First-principles data

V_O near the a-Al₂O₃/a-InGa₃Zn₂O₈ interface, 1.3 Å into the amorphous Al2O3 from interface 2, total charge 0, reaction: the O vacancy + H2 → 2 H on its cations / hybrid DFT (HSE06) (remark: one path at one site in one model; not checked against measurements) / forward reaction barrier 0.30 eV / backward barrier 1.65 eV / reaction energy (negative = exothermic) -1.35 eV